DFT results

We ran optPBE-vdW on monoclinic ordered Al₀.₂₅In₀.₇₅Se₂ (space group Cm) (remark: doubtful: it includes the strain energy of another functional's geometry) and found that its formation energy per atom is -0.4 eV per atom.
We ran PET-OMAD-S (machine-learned potential) on CaTlSbBr6 (space group P312) and found that its formation energy per atom is -1.3 eV per atom.
We ran PET-OMat-S (machine-learned potential) on tetragonal intermetallic Pd₂CuAl (space group I4/mmm) and found that its formation energy per atom is -0.6 eV per atom.
We ran GGA-PBEsol on WInO4 (space group Cmmm) and found that its formation energy per atom is -1.8 eV per atom.
We ran DFT-LDA on tetragonal SrPd₂GeP (space group I4mm) and found that its formation energy per atom is -0.9 eV per atom.
When tetragonal In₂GaAsBi₂ (space group I4̄m2) is calculated with r²SCAN+SOC, the formation energy per atom is -0.1 eV per atom.
When monoclinic intermetallic Ta₂CuPdAl₂ (space group C2/m) is calculated with mBEEF, the formation energy per atom is -0.4 eV per atom.
We ran GGA-PBEsol on trigonal barium calcium arsenide BaCa₂As₂ (space group P3̄m1) and found that its formation energy per atom is -1.2 eV per atom.
When C5Bi4 (space group R3c) is calculated with PBEsol+D3(BJ) (remark: doubtful: it relaxed to a cell whose proportions differ from the given one's by over 8%), the formation energy per atom is 1.5 eV per atom.
We ran r²SCAN on triclinic ordered ZnGe₀.₅Si₀.₅Sb₁.₅P₀.₅ (space group P1) and found that its formation energy per atom is -0.1 eV per atom.
When AuAg2Sn (space group I-4m2) is calculated with DFT-LDA, the formation energy per atom is -0.1 eV per atom.
When monoclinic lead tin mercury telluride Pb₂Sn₃HgTe₆ (space group Cm) is calculated with SevenNet-l3i5 (machine-learned potential), the formation energy per atom is -0.3 eV per atom.
We ran r²SCAN-L on tetragonal intermetallic Y₄RuNi₃ (space group P4/mmm) and found that its formation energy per atom is -0.4 eV per atom.
When tetragonal intermetallic Ba₂Al₇Sn (space group P4̄m2) is calculated with GGA-PBEsol, the formation energy per atom is -0.3 eV per atom.
When rhombohedral rubidium potassium lanthanum bromide RbK₂LaBr₆ (space group R3) is calculated with r²SCAN+D3(BJ) (remark: doubtful: it includes the strain energy of another functional's geometry), the formation energy per atom is -2.3 eV per atom.
We ran HSE on AgTaCl6 (space group R-3) and found that its formation energy per atom is -1.2 eV per atom.
When Ag3CuAl4 (space group P4/mmm) is calculated with PET-OMAD-S (machine-learned potential), the formation energy per atom is -0.1 eV per atom.
When monoclinic NaLiH₄O₂BrI (space group Pm) is calculated with DFT-LDA (remark: doubtful: it includes the strain energy of another functional's geometry), the formation energy per atom is -1.4 eV per atom.
When tetragonal CaFe₂Si₂N (space group I4/mmm) is calculated with MS-PBEl, the formation energy per atom is -0.5 eV per atom.
When tetragonal intermetallic Sc₆Ru₂Li₃Ag (space group I4mm) is calculated with GGA-PBEsol, the formation energy per atom is -0.2 eV per atom.
We ran GGA-PBEsol on cubic ordered Mo₀.₇₅W₀.₂₅O₂ (space group Pm3̄m) and found that its formation energy per atom is -1.7 eV per atom.
When HfNbSe3Te (space group P3m1) is calculated with r²SCAN (remark: doubtful: it includes the strain energy of another functional's geometry), the formation energy per atom is -1.1 eV per atom.
We ran rev-vdW-DF2 on orthorhombic Y₅SbBi₄ (space group Immm) (remark: doubtful: it includes the strain energy of another functional's geometry) and found that its formation energy per atom is -1.0 eV per atom.
We ran GGA-PBEsol on trigonal ordered Mg₀.₅Zn₀.₅IrGa (space group P3̄m1) and found that its formation energy per atom is -0.3 eV per atom.